We ran revPBE on orthorhombic Ba2TiSnO6 in Pmm2, No. 25 and found that its mean electron effective mass is 0.34 electron masses.
When trigonal Cd4S3Se in P3m1, No. 156 (biaxial ε∥ = -1%, (0001) plane) is calculated with optB88-vdW, the mean electron effective mass is 0.09 electron masses.
We ran r2SCAN on tetragonal tungstia in P4/nmm, No. 129 (biaxial ε∥ = -1%, (100) plane) (remark: doubtful) and found that its mean electron effective mass is 0.27 electron masses. As measured, unstrained WO3 (P21/c) has an electron mass of 0.9 m_e (298 K, approximate value).
When tetragonal BaSrScTaO6 in P4_2/mmc, No. 131 is calculated with PW91, the mean electron effective mass is 0.54 electron masses.
When rhombohedral Ge3Si3N8 in R3, No. 146 is calculated with PBE, the mean electron effective mass is 0.38 electron masses.
When trigonal PbCdS2 in P3m1, No. 156 (pressure: 2 GPa) is calculated with PBE, the mean electron effective mass is 0.40 electron masses.
When monoclinic CuGaCl4 in P2/m, No. 10 is calculated with PBE+D3(BJ), the mean electron effective mass is 0.68 electron masses.
We ran LDA on monoclinic Sn2PtS5Se in Cm, No. 8 (remark: doubtful: the k-points may have missed a band edge, or a crossing of bands) and found that its mean electron effective mass is 0.66 electron masses.
When TiSiC2 in P3m1 (+0.75% biaxial strain in the (0001) plane) is calculated with PBE+D2, the mean electron effective mass is 0.30 electron masses.
When trigonal Ti3GeO8 in P3m1, No. 156 (biaxial ε∥ = -1%, (11-20) plane) is calculated with GFN1-xTB (tight binding) (remark: doubtful: the cells may differ in a second way, such as a distortion that only some of them made, so their differences needn't come from the stated change), the mean electron effective mass is 4.21 electron masses.
When TiPtS4 in P2/m is calculated with r2SCAN (remark: doubtful), the mean electron effective mass is 0.44 electron masses.
When trigonal Ga2CS in P3m1, No. 156 is calculated with PBE, the mean electron effective mass is 0.15 electron masses.
We ran r2SCAN on alpha-SnCN2H5I3 in Amm2, No. 38 and found that its mean electron effective mass is 0.19 electron masses.
We ran PBEsol on rhombohedral K5Cl3Br2 in R-3m, No. 166 and found that its mean electron effective mass is 0.41 electron masses.
We ran PBEsol on cubic SiGe3C4 in P-43m, No. 215 (under uniaxial strain of -1% in the [001] direction) and found that its mean electron effective mass is 0.39 electron masses.
We ran PBEsol+D3(BJ) on monoclinic Au2H2PCl in Pm, No. 6 and found that its mean electron effective mass is 0.24 electron masses.
When RbNaSeO4 in P-3m1 is calculated with PBEsol, the mean electron effective mass is 0.51 electron masses.
When HgZnS2 in P3m1 is calculated with PBEsol (remark: doubtful: the gap is so narrow that the bands may be inverted), the mean electron effective mass is 0.05 electron masses.
We ran PBEsol on spinel Y2CdS4 in Fd-3m (-1.5% biaxial strain in the (001) plane) and found that its mean electron effective mass is 0.22 electron masses.
We ran PBEsol on monoclinic LuScSi2O7 in C2, No. 5 (biaxial ε∥ = -0.8%, (010) plane) (remark: doubtful: the differences between the cells may be largely numerical noise or rounding) and found that its mean electron effective mass is 2.10 electron masses.
When SnWO5 in I4mm is calculated with LDA, the mean electron effective mass is 1.28 electron masses.
We ran LDA on tetragonal MgSnO2 in P4mm, No. 99 and found that its mean electron effective mass is 0.51 electron masses.
When orthorhombic magnesium germanium nitride is calculated with PBE+D3, the mean electron effective mass is 0.24 electron masses.
We ran PBEsol on monoclinic La3YO6 in Pm, No. 6 (biaxial ε∥ = -1%, (001) plane) and found that its mean electron effective mass is 1.19 electron masses.